Simulation summary

Compound  Symmetry  Functional  Atomic volume [Å3/atom]
SrCaRu2Al2B  I4mm  r2SCAN meta-GGA  20.6